amorphous InGaZnO4 with 6.9 OH per nm², O atom (in C5H8InO3; bonded to C and In; one of 2 alike) of the adsorbed product of the step O-In(acac)2* + H2O → O-In(OH)(acac)* + Hacac (earlier: In(acac)3 binds at O-H and loses acac as Hacac), coverage 0.86 per nm² by PBEsol ΔSCF on r²SCAN+rVV10 geometries (remark: not checked against measurements; one small patch, and a learned potential made the glass; the surface is metastable, as it has a lower form; the product may have lower forms) -> core-level O 1s binding-energy shift (relative to O bonded to C and In in gaseous In(acac)3) -0.21 eV
amorphous ternary oxide containing indium and gallium in a mole ratio of 1 to 2, O atom (neighbours Ga at 2.03 Å (which has 5 O), In at 2.08 Å (5 O), In at 2.11 Å (6 O), Ga at 2.12 Å (6 O)), defect-free, melt-quenched sample 2 by LAK ΔSCF on r²SCAN geometries (remark: not checked against measurements; a learned potential made the glass) -> O 1s BE shift vs. mean O BE of the defect-free film -0.64 eV
sandwich of non-crystalline Al₂O₃ between tungsten (110) slabs enriched in oxygen by 6.2 atoms per nm², O atom (bonded to 1 Al at 1.81 Å and 3 W at 2.03 to 2.15 Å; 3.0 Å from the defect's centre; 1.1 Å outside the electrode's outer plane) at Cl on O's site (1.8 Å into the amorphous Al2O3 from the electrode's outer plane) in a stack by PBEsol ΔSCF on r²SCAN geometries (remark: atoms' shifts narrowly missed their lab check; one small model of the interface; the stack has a lower, rebuilt form; includes a wider rearrangement of the stack; atoms move off their sites) -> O 1s core-level shift relative to the same atom in the defect-free structure 0.80 eV, initial-state part of the defect-induced O 1s BE shift (same atom, with vs. without the defect) 0.90 eV, final-state contribution to the O 1s core-level shift relative to the same atom without the defect -0.10 eV
clean AlN(101̄0), O atom (bonded to C, and to Al of the surface) of intact adsorbed acetic acid, adsorbate coverage of 1.08 per nm² by r²SCAN ΔSCF on r²SCAN+rVV10 geometries (remark: not checked against measurements; at best metastable, as a reacted form is lower) -> O 1s core-level shift with respect to C-bound O in gaseous AcOH -2.93 eV, O 1s CLS in the initial-state approximation, relative to O bonded to C in isolated AcOH molecules -1.02 eV, core-hole screening part of the O 1s CLS relative to O bonded to C in an isolated AcOH molecule -1.91 eV
Si(001) with an overlayer of HfO₂, O atom (bonded to 2 Si at 1.64 Å with an angle of 157°; 1.6 Å from the defect's centre; 0.2 Å into the Si from the interface) at a Si dangling bond (backed by two Si and one O) (charge 0; spin moment 1 μB; 0.6 Å into the Si from the interface) in a stack by HSE06 ΔSCF (remark: atoms' shifts narrowly missed their lab check; one small model of the interface; the mean of any spin-split line; includes this model's interface dipole) -> O 1s XPS peak shift toward higher binding energy from the average position inside the amorphous HfO₂ before the defect is introduced 0.56 eV
amorphous indium gallium zinc oxide with an atomic ratio of In:Ga:Zn = 1:1:2, O atom (neighbours Zn at 1.96 Å (which has 4 O), In at 2.17 Å (4 O), In at 2.18 Å (6 O), In at 2.22 Å (5 O); 2.86 Å from the defect) at an O vacancy holding one H (charge +1; as H on metal; the missing O was bonded to 2 In and 2 Zn; nearest metals Zn at 1.9 Å, In at 2.1 Å, In at 2.5 Å, Zn at 3.0 Å and Ga at 3.4 Å) by r²SCAN ΔSCF (remark: not checked against measurements; a learned potential made the glass; without the cell's charged background, about 0.2 eV higher per unit of positive charge) -> O 1s BE shift vs. mean O BE of the defect-free film 0.40 eV
hydroxylated m-ZrO₂(1̄11) at a bridging OH coverage of 4.5 nm⁻², O atom (bonded to H and C, and to Zr of the surface; donating an H bond to O) of intact adsorbed MeOH, adsorbate coverage of 0.75 per nm² by r²SCAN ΔSCF on r²SCAN+rVV10 geometries (remark: not checked against measurements; a bond of the surface opens) -> O 1s core-electron binding energy shift (ΔCEBE) relative to O bonded to H and C in an isolated methanol molecule -1.75 eV, initial-state part of the O 1s shift (relative to O bonded to H and C in gaseous MeOH) 0.66 eV, final-state (screening) part of the O 1s shift (relative to O bonded to H and C in gaseous MeOH) -2.41 eV
Si(001) with an overlayer of HfSiO₄, O atom (bonded to 2 Si at 1.62 to 1.63 Å with an angle of 124°; 3.0 Å into the amorphous HfSiO4 from the interface) in a stack by PBEsol ΔSCF on HSE06 geometries (remark: atoms' shifts narrowly missed their lab check; one small model of the interface) -> O 1s core-level shift with respect to the mean binding energy in the a-HfSiO₄ interior 0.57 eV, initial-state O 1s CLS (vs. a-HfSiO₄ interior average) 0.14 eV, final-state (relaxation) component of the O 1s chemical shift referenced to the mean peak position inside the amorphous HfSiO₄ 0.43 eV
low quartz (SiO₂), Bᵢ defect, charge -1, atom: O with 1 B at 1.31 Å and 1 Si at 1.78 Å, part of the defect by r²SCAN ΔSCF (remark: such values missed their lab check) -> O 1s core-level shift relative to the perfect crystal -2.40 eV, initial-state term of ΔE_B(O 1s) (defective minus perfect crystal) -1.76 eV, core-hole screening component of the oxygen 1s XPS chemical shift vs. the defect-free crystal -0.64 eV
amorphous Hf0.5Zr0.5O2 on amorphous SiO2, O atom (bonded to 1 Si at 1.59 Å and 1 Hf at 2.04 Å with an angle of 127°; 0.5 Å into the amorphous Hf0.5Zr0.5O2 from the interface) in a stack by r²SCAN ΔSCF on HSE06 geometries (remark: atoms' shifts narrowly missed their lab check; one small model of the interface) -> O 1s core-level shift with respect to the mean binding energy in the a-Hf₀.₅Zr₀.₅O₂ interior 0.39 eV
bare TiO₂ anatase (101) surface, O atom (bonded to C, and to Ti of the surface) of intact adsorbed HCOOH, adsorbate coverage of 0.86 per nm² by HSE06 ΔSCF on r²SCAN+rVV10 geometries (remark: not checked against measurements) -> O 1s core-level shift with respect to C-bound O in gaseous HCOOH -0.55 eV
hydroxylated α-Al₂O₃(0001) surface with 15.3 bridging OH groups per nm², O atom (in C13H17HfO; bonded to C and Hf; accepting an H bond from O) of the adsorbed product of the step O-H* + Hf(MeCp)2Me(OMe) → O-Hf(MeCp)2(OMe)* + CH4, adsorbate coverage of 0.73 per nm² by HSE06 ΔSCF on r²SCAN+rVV10 geometries (remark: not checked against measurements; the product may have lower forms) -> core-level O 1s binding-energy shift (relative to O bonded to C and Hf in gaseous Hf(MeCp)2Me(OMe)) -1.11 eV
amorphous indium gallium zinc oxide with an atomic ratio of In:Ga:Zn = 1:1:4, O atom (of those within 4 Å) whose 1s level changes most at an O vacancy holding one H (charge -1; with two electrons trapped on metals) by LAK ΔSCF on r²SCAN geometries (remark: not checked against measurements; a learned potential made the glass; without the cell's charged background, about 0.2 eV higher per unit of positive charge; most sites may ionize in a larger cell; some sites include a lasting rearrangement of the glass; most sites are probably less stable than at charge +1) -> mean shift in O 1s core-electron binding energy (ΔCEBE) across 12 sites, measured from the oxygen average in the defect-free film -0.51 eV, O 1s chemical shift with respect to the average O 1s binding energy in the defect-free film, lowest of 12 sites -1.47 eV, highest O 1s core-level shift among 12 sites, relative to the mean O 1s binding energy of the defect-free film 0.35 eV
hydroxylated m-HfO₂(1̄11) with terminal and bridging OH coverages of 2.3 and 2.3 nm⁻², O atom (in HMoO3; bonded to H and Mo) of the adsorbed product of the step O-MoO2Cl* + H2O → O-MoO2(OH)* + HCl (earlier: MoO2Cl2 binds at O-H and loses Cl as HCl), adsorbate coverage of 0.76 per nm² by r²SCAN ΔSCF on r²SCAN+rVV10 geometries (remark: not checked against measurements; the product may have lower forms) -> O 1s core-level shift with respect to Mo-bound O in gaseous MoO₂Cl₂ -0.91 eV, O 1s CLS in the initial-state approximation, relative to O bonded to Mo in isolated MoO₂Cl₂ molecules -0.61 eV, core-hole screening part of the O 1s CLS relative to O bonded to Mo in an isolated MoO₂Cl₂ molecule -0.30 eV
amorphous Al2O3 on amorphous Si3N4, O atom (bonded to 2 Si at 1.70 to 1.78 Å and 1 Al at 1.98 Å; 0.7 Å into the amorphous Si3N4 from the interface) in a stack by HSE06 ΔSCF (remark: atoms' shifts narrowly missed their lab check; one small model of the interface; the band offset between the layers probably has the wrong sign) -> O 1s core-level shift with respect to the mean binding energy in the a-Al₂O₃ interior 1.57 eV
amorphous ternary oxide containing indium and gallium in a mole ratio of 3 to 1, O atom (of a hydroxyl; neighbours Ga at 1.86 Å (which has 4 O), In at 2.19 Å (6 O); H at 0.992 Å; 0.99 Å from the defect) at an O vacancy holding two H (charge +2; as one H on metal and a hydroxyl; the missing O was bonded to 1 In and 2 Ga; nearest metals Ga at 1.7 Å, Ga at 2.2 Å, In at 2.4 Å, In at 3.2 Å and Ga at 3.4 Å) by LAK ΔSCF on r²SCAN geometries (remark: a learned potential made the glass; includes a lasting rearrangement of the glass; without the cell's charged background, about 0.2 eV higher per unit of positive charge) -> O 1s BE shift vs. mean O BE of the defect-free film 1.85 eV
TiN(001)/a-HfO₂/TiN(001) MIM structure with 5.2 added oxygen atoms per nm², O atom (bonded to 1 Ti at 1.89 Å and 2 Hf at 2.06 to 2.26 Å; 1.9 Å into the amorphous HfO2 from the electrode's outer plane) in a stack by LAK ΔSCF on r²SCAN geometries (remark: atoms' shifts narrowly missed their lab check; one small model of the interface; the stack has a lower, rebuilt form; the shift's zero is unsure by a few tenths of an eV) -> ΔBE(O 1s) vs. the mean in amorphous HfO₂ at 3–5.5 Å from the metal 0.08 eV
HfZrO₄ (Pc, No. 7), F_O–V_O complex, polar orthorhombic phase, Hf and Zr in alternate (001) planes, charge -3, on the O site with 2 Hf at 2.04 to 2.13 Å and 1 Zr at 2.17 Å and the O site with 2 Zr at 2.04 to 2.16 Å and 1 Hf at 2.13 Å, atom: O with 2 Hf at 2.06 to 2.17 Å and 2 Zr at 2.16 to 2.77 Å, 5.4 Å from the defect by PBEsol ΔSCF on r²SCAN geometries (remark: such values missed their lab check) -> O 1s BE shift referenced to the same crystallographic site in the pristine host -0.85 eV, ΔE_B(O 1s) relative to the perfect-crystal O site average -0.63 eV
amorphous HfO₂ film on amorphous InGa₃Zn₂O₈, O atom (bonded to 4 Hf at 2.11 to 2.33 Å; 6.0 Å into the amorphous HfO2 from the interface) in a stack by HSE06 ΔSCF (remark: atoms' shifts narrowly missed their lab check; one small model of the interface; includes this model's interface dipole) -> O 1s core-level shift with respect to the mean binding energy in the a-InGa₃Zn₂O₈ interior -1.13 eV
amorphous indium gallium zinc oxide with an atomic ratio of In:Ga:Zn = 3:1:2, O atom (neighbours Zn at 1.98 Å (which has 4 O), In at 2.14 Å (6 O), In at 2.23 Å (6 O), In at 2.24 Å (6 O)), defect-free, melt-quenched sample 2 by HSE06 ΔSCF on r²SCAN geometries (remark: not checked against measurements; a learned potential made the glass) -> O 1s BE shift vs. mean O BE of the defect-free film -0.05 eV
amorphous HfO₂ film on amorphous InGaZnO₄, O atom (bonded to 1 H at 0.99 Å and 3 Hf at 2.13 to 2.67 Å; bonded to the added H; 2.6 Å into the amorphous HfO2 from the interface) at interstitial H (charge +1; 1.7 Å into the amorphous HfO2 from the interface) in a stack by r²SCAN ΔSCF on HSE06 geometries (remark: atoms' shifts narrowly missed their lab check; one small model of the interface) -> O 1s core-level shift relative to the same atom in the defect-free structure 1.64 eV
amorphous Y₂O₃ film on amorphous SiO₂, mean line of the regular O atoms inside the amorphous SiO2 in a stack by HSE06 ΔSCF (remark: one small model of the interface; includes this model's interface dipole) -> O 1s core-level shift with respect to the mean binding energy in the a-Y₂O₃ interior 3.43 eV
amorphous SiO₂ film on amorphous InGaZnO₄, O atom (bonded to 1 Si at 1.64 Å and 2 In at 2.15 to 2.23 Å; 3.2 Å from the defect's centre; 0.1 Å into the amorphous InGaZnO4 from the interface) at an O vacancy with added N (charge +3; spin moment 2 μB; 0.2 Å into the amorphous InGaZnO4 from the interface) in a stack by r²SCAN ΔSCF on HSE06 geometries (remark: atoms' shifts narrowly missed their lab check; one small model of the interface; the mean of any spin-split line; includes a wider rearrangement of the stack; atoms move off their sites) -> O 1s XPS peak shift toward higher binding energy from the average position inside the amorphous InGaZnO₄ before the defect is introduced 1.60 eV
amorphous indium gallium zinc oxide with an atomic ratio of In:Ga:Zn = 4:1:1, O atom (neighbours In at 2.06 Å (which has 6 O), In at 2.07 Å (5 O), In at 2.18 Å (6 O)), defect-free, melt-quenched sample 1 by HSE06 ΔSCF on r²SCAN geometries (remark: not checked against measurements; a learned potential made the glass) -> O 1s BE shift vs. mean O BE of the defect-free film -0.13 eV
amorphous ternary oxide containing gallium and zinc in a mole ratio of 1 to 1, O atom (neighbours Ga at 1.83 Å (which has 4 O), Zn at 1.93 Å (4 O), Zn at 1.97 Å (5 O)), defect-free, melt-quenched sample 1 by HSE06 ΔSCF on r²SCAN geometries (remark: not checked against measurements; a learned potential made the glass) -> O 1s BE shift vs. mean O BE of the defect-free film -0.35 eV
amorphous-phase In₂O₃, O atom (neighbours In at 2.06 Å (which has 6 O), In at 2.11 Å (6 O), In at 2.17 Å (5 O)), defect-free, melt-quenched sample 3 by HSE06 ΔSCF on r²SCAN geometries (remark: not checked against measurements; a learned potential made the glass) -> O 1s BE shift vs. mean O BE of the defect-free film -0.49 eV
SiO₂-capped Si₀.₅Ge₀.₅(001) pseudomorphically strained to silicon, O atom (bonded to 1 H at 1.05 Å and 2 Si at 1.72 to 1.73 Å; bonded to the added H; 4.2 Å into the amorphous SiO2 from the interface) at interstitial H (charge +1; 4.8 Å into the amorphous SiO2 from the interface) in a stack by HSE06 ΔSCF (remark: atoms' shifts narrowly missed their lab check; one small model of the interface; the alloy is an ordered stand-in) -> O 1s XPS peak shift toward higher binding energy from the average position inside the amorphous SiO₂ before the defect is introduced 2.91 eV
SiO2 on Si(001) (model 3), O atom (bonded to 2 Si at 1.65 to 1.66 Å with an angle of 156°; 1.9 Å from the defect's centre; at the interface) at a Si vacancy (charge 0; 0.6 Å into the Si from the interface) in a stack by r²SCAN ΔSCF on HSE06 geometries (remark: atoms' shifts narrowly missed their lab check; one small model of the interface; includes a wider rearrangement of the stack; atoms move off their sites) -> O 1s XPS peak shift toward higher binding energy from the average position inside the amorphous SiO₂ before the defect is introduced -1.06 eV
amorphous indium gallium zinc oxide with an atomic ratio of In:Ga:Zn = 1:3:6, O atom (of a hydroxyl; neighbours Ga at 1.99 Å (which has 4 O), Zn at 2.03 Å (4 O), Zn at 2.15 Å (4 O); H at 0.969 Å; 0.97 Å from the defect) at interstitial H (charge +1; as a hydroxyl; nearest metals Ga at 2.4 Å, Zn at 2.4 Å, Zn at 2.6 Å, Ga at 3.2 Å and Zn at 3.4 Å) by LAK ΔSCF on r²SCAN geometries (remark: a learned potential made the glass; without the cell's charged background, about 0.2 eV higher per unit of positive charge) -> O 1s BE shift vs. mean O BE of the defect-free film 2.14 eV
amorphous In-Ga-Zn oxide (In:Ga:Zn = 2:1:1), O atom (of a hydroxyl; neighbours In at 2.13 Å (which has 5 O), In at 2.27 Å (6 O); H at 0.969 Å; 0.97 Å from the defect) at interstitial H (charge -1; as a hydroxyl; nearest metals In at 2.6 Å, In at 2.7 Å, Zn at 2.8 Å, Ga at 2.8 Å and Zn at 3.2 Å) by HSE06 ΔSCF on r²SCAN geometries (remark: a learned potential made the glass; it may ionize in a larger cell; metals trap two of the electrons, and in HSE06 such forms are almost never as stable as charge +1; without the cell's charged background, about 0.2 eV higher per unit of positive charge) -> O 1s BE shift vs. mean O BE of the defect-free film 1.42 eV
amorphous indium gallium zinc oxide with an atomic ratio of In:Ga:Zn = 1:4:1, O atom (neighbours Ga at 1.85 Å (which has 4 O), Ga at 1.91 Å (5 O), Ga at 2.05 Å (5 O); 2.34 Å from the defect) at an O vacancy (charge +2; the missing O was bonded to 1 In and 2 Ga; nearest metals Ga at 2.1 Å, Ga at 2.3 Å, Ga at 2.5 Å, In at 2.9 Å and Ga at 2.9 Å) by HSE06 ΔSCF on r²SCAN geometries (remark: not checked against measurements; a learned potential made the glass; without the cell's charged background, about 0.2 eV higher per unit of positive charge) -> O 1s BE shift vs. mean O BE of the defect-free film 0.56 eV
amorphous Ga-Zn oxide (Ga:Zn = 1:5), O atom (of those within 4 Å) whose 1s level changes most at an O vacancy (charge 0) by r²SCAN ΔSCF (remark: not checked against measurements; a learned potential made the glass) -> mean shift in O 1s core-electron binding energy (ΔCEBE) across 8 sites, measured from the oxygen average in the defect-free film -0.27 eV, O 1s chemical shift with respect to the average O 1s binding energy in the defect-free film, lowest of 8 sites -0.84 eV, highest O 1s core-level shift among 8 sites, relative to the mean O 1s binding energy of the defect-free film 0.34 eV, 1-standard-deviation spread of the O 1s XPS chemical shift over 8 sites 0.38 eV